Simulation summary

Ca3(BO3)2 (R-3c), temperature: 60 | Boltzmann equation in r2SCAN | directionally averaged lattice thermal conductivity κ_L at 60 K from the r2SCAN phonon BTE: 7.56 W/(m K) | 60 K lattice thermal conductivity (LTC) in the lowest-κ direction from r2SCAN Boltzmann transport calculations: 7.15 W/(m K) | max-to-min anisotropy ratio of the phonon thermal conductivity at 60 K from r²SCAN BTE calculations: 1.17 | average phonon linewidth-to-frequency ratio at 60 K from the Boltzmann transport equation with r2SCAN: 0.75 % | off-diagonal share of the lattice thermal conductivity at 60 K from r2SCAN Boltzmann transport: 1.98 %